{"formula": "gaseous Au(C2H4)", "case": "name: (ethylene)gold", "xc": "binary-encounter-Bethe (BEB) theory on Hartree-Fock orbitals with an ωB97M-V threshold", "remark": "not checked against measurements; Hartree-Fock's electronic state may differ from DFT's", "peak total electron-impact ionization cross section [Å²]": 11.4, "electron energy at the peak of the ionization cross section [eV]": 72}
{"formula": "gaseous AsHF2", "case": "name: difluoroarsine", "xc": "binary-encounter-Bethe (BEB) theory on Hartree-Fock orbitals with an ωB97M-V threshold", "remark": "not checked against measurements", "peak total electron-impact ionization cross section [Å²]": 5.24, "electron energy at the peak of the ionization cross section [eV]": 96}
{"formula": "gaseous PtCl3", "case": "name: platinum trichloride", "xc": "binary-encounter-Bethe (BEB) theory on Hartree-Fock orbitals with an ωB97M-V threshold", "remark": "not checked against measurements; Hartree-Fock's electronic state may differ from DFT's", "peak total electron-impact ionization cross section [Å²]": 13.5, "electron energy at the peak of the ionization cross section [eV]": 76}
{"formula": "gaseous BF(OH2)", "case": "name: aquafluoroboron", "xc": "binary-encounter-Bethe (BEB) theory on Hartree-Fock orbitals with an ωB97M-V threshold", "remark": "not checked against measurements", "peak total electron-impact ionization cross section [Å²]": 5.03, "electron energy at the peak of the ionization cross section [eV]": 91}
{"formula": "gaseous GeOF2", "case": "name: difluorooxogermanium", "xc": "binary-encounter-Bethe (BEB) theory on Hartree-Fock orbitals with an ωB97M-V threshold", "peak total electron-impact ionization cross section [Å²]": 5.73}
{"formula": "gaseous NbEtF4", "case": "name: ethyltetrafluoroniobium", "xc": "binary-encounter-Bethe (BEB) theory on Hartree-Fock orbitals with an ωB97M-V threshold", "remark": "not checked against measurements; Hartree-Fock's electronic state may differ from DFT's", "peak total electron-impact ionization cross section [Å²]": 11.9, "electron energy at the peak of the ionization cross section [eV]": 104}
{"formula": "gaseous WOS", "case": "name: oxosulfidotungsten", "xc": "binary-encounter-Bethe (BEB) theory on Hartree-Fock orbitals with an ωB97M-V threshold", "remark": "not checked against measurements; Hartree-Fock's electronic state may differ from DFT's; a ground state's spin is unsure; spin-contaminated", "peak total electron-impact ionization cross section [Å²]": 10.0, "electron energy at the peak of the ionization cross section [eV]": 68}
{"formula": "gaseous WCp(CO)", "case": "name: carbonyl(cyclopentadienyl)tungsten", "xc": "binary-encounter-Bethe (BEB) theory on Hartree-Fock orbitals with an ωB97M-V threshold", "remark": "not checked against measurements; Hartree-Fock's electronic state may differ from DFT's; a ground state's spin is unsure", "peak total electron-impact ionization cross section [Å²]": 18.3, "electron energy at the peak of the ionization cross section [eV]": 74}
{"formula": "gaseous HfEtCl2", "case": "name: dichloro(ethyl)hafnium", "xc": "binary-encounter-Bethe (BEB) theory on Hartree-Fock orbitals with an ωB97M-V threshold", "remark": "not checked against measurements; Hartree-Fock's electronic state may differ from DFT's", "peak total electron-impact ionization cross section [Å²]": 16.0, "electron energy at the peak of the ionization cross section [eV]": 70}
{"formula": "gaseous AgCl(PMe3)", "case": "name: chloro(trimethylphosphine)silver", "xc": "binary-encounter-Bethe (BEB) theory on Hartree-Fock orbitals with an ωB97M-V threshold", "remark": "not checked against measurements; Hartree-Fock's electronic state may differ from DFT's", "peak total electron-impact ionization cross section [Å²]": 20.1, "electron energy at the peak of the ionization cross section [eV]": 74}
{"formula": "gaseous VO(NH2)", "case": "name: amidooxovanadium", "xc": "binary-encounter-Bethe (BEB) theory on Hartree-Fock orbitals with an ωB97M-V threshold", "remark": "not checked against measurements; its ionization threshold is unsure; Hartree-Fock's electronic state may differ from DFT's", "peak total electron-impact ionization cross section [Å²]": 7.77, "electron energy at the peak of the ionization cross section [eV]": 85}
{"formula": "gaseous TiCl3(acac)", "case": "name: (acetylacetonato)trichlorotitanium", "xc": "binary-encounter-Bethe (BEB) theory on Hartree-Fock orbitals with an ωB97M-V threshold", "remark": "not checked against measurements; Hartree-Fock's electronic state may differ from DFT's", "peak total electron-impact ionization cross section [Å²]": 24.8, "electron energy at the peak of the ionization cross section [eV]": 79}
{"formula": "gaseous nBuNH2", "case": "name: butylamine", "xc": "binary-encounter-Bethe (BEB) theory on Hartree-Fock orbitals with an ωB97M-V threshold", "peak total electron-impact ionization cross section [Å²]": 13.2}
{"formula": "gaseous BH2(CF3)", "case": "name: (trifluoromethyl)borane", "xc": "binary-encounter-Bethe (BEB) theory on Hartree-Fock orbitals with an ωB97M-V threshold", "remark": "not checked against measurements", "peak total electron-impact ionization cross section [Å²]": 6.50, "electron energy at the peak of the ionization cross section [eV]": 108}
{"formula": "gaseous RhCp(N2)", "case": "name: (cyclopentadienyl)(dinitrogen)rhodium", "xc": "binary-encounter-Bethe (BEB) theory on Hartree-Fock orbitals with an ωB97M-V threshold", "remark": "not checked against measurements; Hartree-Fock's electronic state may differ from DFT's; a ground state's spin is unsure", "peak total electron-impact ionization cross section [Å²]": 19.3, "electron energy at the peak of the ionization cross section [eV]": 77}
{"formula": "gaseous SiH2F2", "case": "name: difluorosilane", "xc": "binary-encounter-Bethe (BEB) theory on Hartree-Fock orbitals with an ωB97M-V threshold", "peak total electron-impact ionization cross section [Å²]": 4.92}
{"formula": "gaseous Ti(OiPr)", "case": "name: isopropoxotitanium", "xc": "binary-encounter-Bethe (BEB) theory on Hartree-Fock orbitals with an ωB97M-V threshold", "remark": "not checked against measurements; Hartree-Fock's electronic state may differ from DFT's; a ground state's spin is unsure", "peak total electron-impact ionization cross section [Å²]": 13.9, "electron energy at the peak of the ionization cross section [eV]": 73}
{"formula": "gaseous TiCpCl3", "case": "name: trichloro(cyclopentadienyl)titanium", "xc": "binary-encounter-Bethe (BEB) theory on Hartree-Fock orbitals with an ωB97M-V threshold", "remark": "not checked against measurements; Hartree-Fock's electronic state may differ from DFT's", "peak total electron-impact ionization cross section [Å²]": 22.0, "electron energy at the peak of the ionization cross section [eV]": 74}
{"formula": "gaseous Ag(PH3)", "case": "name: (phosphine)silver", "xc": "binary-encounter-Bethe (BEB) theory on Hartree-Fock orbitals with an ωB97M-V threshold", "remark": "not checked against measurements; Hartree-Fock's electronic state may differ from DFT's", "peak total electron-impact ionization cross section [Å²]": 10.1, "electron energy at the peak of the ionization cross section [eV]": 64}
{"formula": "gaseous SeMe(SH)", "case": "name: methyl(sulfanyl)selenium", "xc": "binary-encounter-Bethe (BEB) theory on Hartree-Fock orbitals with an ωB97M-V threshold", "remark": "not checked against measurements", "peak total electron-impact ionization cross section [Å²]": 11.2, "electron energy at the peak of the ionization cross section [eV]": 62}
{"formula": "gaseous BeI2", "case": "name: beryllium diiodide", "xc": "binary-encounter-Bethe (BEB) theory on Hartree-Fock orbitals with an ωB97M-V threshold", "remark": "not checked against measurements", "peak total electron-impact ionization cross section [Å²]": 12.3, "electron energy at the peak of the ionization cross section [eV]": 53}
{"formula": "gaseous Hf(EtCp)", "case": "name: (ethylcyclopentadienyl)hafnium", "xc": "binary-encounter-Bethe (BEB) theory on Hartree-Fock orbitals with an ωB97M-V threshold", "remark": "not checked against measurements; its ionization threshold is unsure; Hartree-Fock's electronic state may differ from DFT's", "peak total electron-impact ionization cross section [Å²]": 21.8, "electron energy at the peak of the ionization cross section [eV]": 66}
{"formula": "gaseous ZnCl2(NCMe)", "case": "name: (acetonitrile)dichlorozinc", "xc": "binary-encounter-Bethe (BEB) theory on Hartree-Fock orbitals with an ωB97M-V threshold", "remark": "not checked against measurements", "peak total electron-impact ionization cross section [Å²]": 14.9, "electron energy at the peak of the ionization cross section [eV]": 76}
{"formula": "gaseous BHI2", "case": "name: diiodoborane", "xc": "binary-encounter-Bethe (BEB) theory on Hartree-Fock orbitals with an ωB97M-V threshold", "remark": "not checked against measurements", "peak total electron-impact ionization cross section [Å²]": 12.5, "electron energy at the peak of the ionization cross section [eV]": 56}